DFT results

Compound; Symmetry; Theory; States at the Fermi level [per eV per atom]
Mg₂TiRh₄Ge; P4/mmm; r²SCAN; 0.26
Mg₃Pt₂Si₂; Pbcm; r²SCAN; 0.25